Computed values

PBEsol predicts that a film, in (0001) orientation, of NbSi2 (ca. 9 Å thick, outermost niobium exchanged for vanadium) has a density of states within about 0.2 eV of the Fermi energy of 0.745 states/eV per atom.
r2SCAN predicts that the MoSi2-type Ti2Zn(001) surface (No. 139) (21.4 Å thick layer) has a density of states within about 0.2 eV of the Fermi energy of 1.075 states/eV per atom.
optB88-vdW predicts that a sheet of TiBr3 (R-3) (1 layer) has a density of states within about 0.2 eV of the Fermi energy of 0.773 states/eV per atom, a degree of spin polarisation around E_F of 100 % and a maximum spin magnetic moment on a single atom of 0.971 μB.
PBE gives the TiAs(11-20) surface (No. 194) (7.3 Å thick layer) a density of states within about 0.2 eV of the Fermi energy of 0.841 states/eV per atom.